Task: estimate the DFT (PBEsol) result for antisite disorder in VSi2 [P6222] (long-range order parameter 0.50, where 1 is ordered and 0 random, begun with parallel moments) (remark: the lattice partly rebuilt itself on relaxing; a cell changed shape, which a film might not allow).
Answer: typical nearest-neighbour V–V separation 2.63 Å, typical separation of V from its nearest Si neighbour 2.44 Å and typical nearest-neighbour Si–Si separation 2.45 Å